{"formula": "HfZrSeS2O3", "case": "sheet", "xc": "SCAN", "remark": "doubtful: it includes the strain energy of another functional's geometry", "enthalpy of mixing from the two-dimensional end members HfZrSeS5 and HfZrSeO5 of the same structure type [meV atom⁻¹]": 141.4}